First-principles data

- HfTiSSe3, sheet: r2SCAN+D3(BJ)-ATM ionization energy 5.71 eV
- monoclinic Al1 Ga1 In2 Te4 (C2, No. 5), (100) face, 7.0 Å thin film: WC ionization energy 5.10 eV
- tetragonal silver mercury iodide (Ag2HgI4) (I-42m, No. 121), (101) face, 17.0 Å thin film: HSE12s ionization energy 6.71 eV
- orthorhombic Ga1 N5 Sc4 (Immm, No. 71), (010) face, 4.5 Å thin film: SCAN+rVV10 ionization energy 3.92 eV
- rhombohedral Cd5 S1 Se1 Te3 (R3m, No. 160), (11-20) face, 4.4 Å thin film: DFT (PBEsol) ionization energy 5.56 eV
- tetragonal Ag2 O4 Si1 Zn1 (I-4, No. 82), (100) face, 9.9 Å thin film: r2SCAN meta-GGA ionization energy 6.35 eV
- S1 Sb2 Te2, two-dimensional structure: r2SCAN meta-GGA (remark: doubtful) ionization energy 5.58 eV
- Zn3S2Se (Cmc21), (110) surface, 11.3 Å film: r2SCAN meta-GGA ionization energy 6.25 eV